{"compound": "wolframite-type MgWO4", "space_group": "P2/c", "method": "DFT (r2SCAN)", "remark": "doubtful: two programs disagree under PBEsol", "lattice thermal conductivity (κxx + κyy + κzz)/3 at room temperature [W/(m·K)]": 7.558, "average lattice thermal conductivity of the isotopically pure crystal at room temperature [W/(m·K)]": 7.632}
{"compound": "SiC", "space_group": "P42/mnm, #136", "system": "-3% strain applied along the [100] axis", "method": "PET-MAD-S 1.6 (machine-learned potential)", "lattice thermal conductivity (κxx + κyy + κzz)/3 at room temperature [W/(m·K)]": 391.2, "lattice thermal conductivity perpendicular to the c axis at room temperature [W/(m·K)]": 334.9, "lattice thermal conductivity in the c direction at room temperature [W/(m·K)]": 504.0, "average lattice thermal conductivity of the isotopically pure crystal at room temperature [W/(m·K)]": 426.9, "expt.": "unstrained SiC (6H, P63mc): thermal conductivity 273 W/(m K) (single crystal, along c, 300 K, semi-insulating); unstrained SiC (hexagonal (listed as wurtzite), P63mc): thermal conductivity 4.9 W/(cm K); unstrained SiC (α, P63mc): thermal conductivity 490 W/(m K) (in the basal plane)"}
{"compound": "InGa2As3", "space_group": "I-4m2, #119", "method": "PET-OMAD-S (machine-learned potential)", "lattice thermal conductivity (κxx + κyy + κzz)/3 at room temperature [W/(m·K)]": 14.84, "lattice thermal conductivity perpendicular to the c axis at room temperature [W/(m·K)]": 16.37, "lattice thermal conductivity in the c direction at room temperature [W/(m·K)]": 11.78, "average lattice thermal conductivity of the isotopically pure crystal at room temperature [W/(m·K)]": 14.94}
{"compound": "Sn2GeSTe2", "space_group": "P3m1, #156", "method": "DFT (PBEsol)", "remark": "doubtful: two programs disagree under PBEsol", "lattice thermal conductivity (κxx + κyy + κzz)/3 at room temperature [W/(m·K)]": 0.864, "lattice thermal conductivity perpendicular to the c axis at room temperature [W/(m·K)]": 0.864, "lattice thermal conductivity in the c direction at room temperature [W/(m·K)]": 0.863, "average lattice thermal conductivity of the isotopically pure crystal at room temperature [W/(m·K)]": 0.865}
{"compound": "BN", "space_group": "F-43m", "system": "-0.5% biaxial strain in the (111) plane", "method": "PET-OMAD-S (machine-learned potential)", "lattice thermal conductivity (κxx + κyy + κzz)/3 at room temperature [W/(m·K)]": 860.1, "lattice thermal conductivity perpendicular to the c axis at room temperature [W/(m·K)]": 862.7, "lattice thermal conductivity in the c direction at room temperature [W/(m·K)]": 854.9, "average lattice thermal conductivity of the isotopically pure crystal at room temperature [W/(m·K)]": 1627, "expt.": "unstrained BN (cubic, F-43m): thermal conductivity 760 W/(m K) (300 K), thermal conductivity 6 W/(cm K) (polycrystal)"}
{"compound": "CdHgTe2", "space_group": "P-4m2, #115", "system": "(1,1) superlattice", "method": "DFT (r2SCAN)", "remark": "doubtful: two programs disagree under PBEsol", "lattice thermal conductivity (κxx + κyy + κzz)/3 at room temperature [W/(m·K)]": 1.304, "lattice thermal conductivity perpendicular to the c axis at room temperature [W/(m·K)]": 1.356, "average lattice thermal conductivity of the isotopically pure crystal at room temperature [W/(m·K)]": 1.308}
{"compound": "GeSi7", "space_group": "P-4m2, #115", "system": "+1.5% (001) biaxial strain", "method": "PET-OMat-S (machine-learned potential)", "lattice thermal conductivity (κxx + κyy + κzz)/3 at room temperature [W/(m·K)]": 58.38, "lattice thermal conductivity perpendicular to the c axis at room temperature [W/(m·K)]": 69.15, "lattice thermal conductivity in the c direction at room temperature [W/(m·K)]": 36.85, "average lattice thermal conductivity of the isotopically pure crystal at room temperature [W/(m·K)]": 64.03}
{"compound": "In3GaP4", "space_group": "P-4m2, #115", "method": "PET-OMat-S (machine-learned potential)", "lattice thermal conductivity (κxx + κyy + κzz)/3 at room temperature [W/(m·K)]": 38.07, "lattice thermal conductivity perpendicular to the c axis at room temperature [W/(m·K)]": 40.18, "lattice thermal conductivity in the c direction at room temperature [W/(m·K)]": 33.86, "average lattice thermal conductivity of the isotopically pure crystal at room temperature [W/(m·K)]": 38.66}